Computed values

According to PET-OMat-S (machine-learned potential), PtNp (space group No. 63) (+1% biaxial strain in the (001) plane) (remark: without LO-TO splitting) has a highest optical phonon frequency at Γ of 120 cm-1.